Compound & Space group & Case & Theory & Mean atomic volume [Å3/atom] \\
\hline
Cu2Ga2Se3S & C2 & at 1 GPa & r²SCAN & 20.7 \\
Hf$_3$C$_2$N & I4/mmm & - & optB86b-vdW & 12.1 \\
ordered In$_{0.5}$Al$_{0.5}$Sb & P3m1 & ε$_{biax}$ = -2.25% in the (0001) plane & PET-OMat-S (machine-learned potential) & 32.2 \\
2H-NbS$_2$ & - & ε$_{biax}$ = +1.2% in the (0001) plane & HSE06+D3(BJ) & 18.0 \\